Q: What does B3LYP-D4/C-PCM give for the first intermediate in the aqueous cleavage of the Si-O bond of SiF3-OZr(OH)3 (a cluster model of a silicate of Zr) by water (3 further explicit waters, in pure water, associative path; at this point: adduct)?
A: The Si-O distance (bond to the leaving group) is 1.636 Å.

Task: estimate the B3LYP-D4/C-PCM result for the intermediate in the aqueous cleavage of the Si-O bond of Si-OH at a bridgehead of the cage Si(OSiH2O)3SiH (a cluster model of SiO2) by water (helped by H3PO4) (3 further explicit waters, etchant at 1 mol/L, associative path; at this point: adduct).
Answer: Si-O distance (bond to the leaving group) 1.670 Å

Q: What does B3LYP-D4/C-PCM give for the intermediate in aqueous HF2⁻ etching of the Si-O bond of the organosilicate low-k model cluster Si(CH3)(OH)2-OSiH3 (6 further explicit waters, etchant at 1 mol/L, associative path; at this point: adduct)?
A: The Si-O distance (bond to the leaving group) is 1.743 Å, the Si-F distance (new bond) is 1.841 Å and the angle between the new bond and the bond to the leaving group is 173 degrees.

Q: What does B3LYP-D4/C-PCM give for the TS1 structure for attack of H3PO4 on Si(OSiH3)2(OCH3)-OSiH3 (a molecular model of SiO2) leading to Si–O cleavage in water (3 further explicit waters, etchant at 1 mol/L, associative path; at this point: Si-O forms)?
A: The Si-O distance (bond to the leaving group) is 1.655 Å, the magnitude of the imaginary frequency is 95 cm-1, the Si-O distance (forming bond) is 2.193 Å and the angle between the forming bond and the bond to the leaving group is 83 degrees.